First-principles data

Task: estimate the r2SCAN+U result for the (100) surface of Mn2Te3O8 (space group C2/c).
Answer: surface energy 0.45 J m⁻²